[derived from G0W0 from r2SCAN] Nowotny–Juza LiMgAs, start: r²SCAN: computed mismatch between the G0W0 gap and 2.3 eV = 0.24 eV